Computed values

HSE06 predicts that a (1 0 0) slab of Ga2STe2 [No. 44] (film thickness 6.2 Å) has a calculated direct gap E_g,dir of 2.268 eV.
LAK gives Cs2MgCrH6 [No. 164] a net magnetic moment μ of 0.2 μB/atom.
r2SCAN+rVV10 predicts that a (0 0 1) slab of Tl2CO3 [No. 12] (film thickness 12.8 Å) has an E_surf of 0.2 J/m².
BEEF-vdW predicts that Ru on the Co site in TaCoGe [No. 216] (site fraction 1/8) has an energy of substitution of 1.3 eV.